Formula	Symmetry	System	Method	Remark	Result
GaN	-	Ca–vacancy defect pair (Ca_Ga–V_Ga)	DFT-HSE06	Ca_Ga–v_Ga can rearrange into a lower defect	metastable (2−/3−) CTL above the VBM 2.06 eV; metastable (2−/3−) CTL below the CBM 1.14 eV
Cu2Zn0.333Mg0.667SiSe4	Pmn21	random substitutional alloy	DFT-r2SCAN	-	mean atomic volume 22 Å^3/atom
AuAlS2	P63/mmc	(11-20) surface, ending in AuAlS2 over AuAlS2, from the bulk band edges	DFT-HSE06	-	electron affinity (EA) 4.2 eV
cubic ZrOS	-	H at an interstitial site (H_i)	DFT-HSE06	-	(+/−) CTL above the VBM 2.85 eV; (+/−) CTL below the CBM 0.69 eV
TiFeIrAl	F-43m	H at an interstitial site (H_i)	r2SCAN with HSE06 band edges	-	(+/0) CTL above the VBM 1.62 eV; (+/0) CTL below the CBM 0.00 eV
InSbS	C2/m	-	r2SCAN+rVV10 with HSE06 band edges	-	p-type limit of E_F − E_V 0.02 eV; n-type doping limit below the CBM 0.15 eV
inverse spinel Zn2SnO4	P4122	Li on the Zn site (Li_Zn), on the 4a site, fractional coordinates 0, 0.22, 0	r2SCAN with HSE06 band edges	-	number of singly occupied orbitals in the +1 charge state 0.00; number of singly occupied orbitals in the 0 charge state 1; number of singly occupied orbitals in the -1 charge state 0.00
bixbyite Y2O3	-	Co interstitial migration, 1+ charge state, unpaired electrons: 2	DFT-r2SCAN	this method missed its lab check	barrier to long-range migration in 3D 1.05 eV
CaAs	P-62m	neutral As vacancy, site 2e at 0 0 0.29, As-rich	r2SCAN+rVV10	-	energy of formation 1.8 eV
NiPt (101)	I41/amd	terminated by Ni over Pt	DFT-r2SCAN	-	WF 4.7 eV
monoclinic NaSbS2	C2/c	F on S's site, in the growth that favours it most	r2SCAN with HSE06 band edges	further charges may be stable	E_form (E_F at midgap) 0.98 eV
CdCoCl4	C2/m	-	r2SCAN+U+rVV10	-	total magnetic moment per atom 0.0 μB per atom
AgScCr2O8	I-4m2	Ag vacancy migration, ion charge: 1, path: the easiest	HSE06 on a learned potential's paths	-	diffusion energy barrier 1.42 eV
Ca4AsPO	I4mm	F on the O site (F_O)	DFT-HSE06	-	(+/0) CTL above the VBM 2.03 eV; (+/0) CTL below the CBM 0.00 eV
BaPdTeO6	P312	missing Ba atom (V_Ba)	r2SCAN with HSE06 band edges	-	ZPL (e⁻ capture at q = -1) 2.38 eV; Franck–Condon shift for electron capture at charge -1 0.58 eV; average phonon energy for electron capture in charge state -1 57 meV; Huang–Rhys factor S (lower bound, electron capture, q = -1) 10.1; classical barrier for electron capture by multiphonon emission at a center of charge -1 1.39 eV; peak emission energy E_em for electron capture at charge -1 (if radiative) 1.80 eV
9R-BaMnO3 (10-11)	-	terminated by half a layer of BaO over Ba, from the bulk band edges	r2SCAN+U	-	electron affinity (EA) 2.1 eV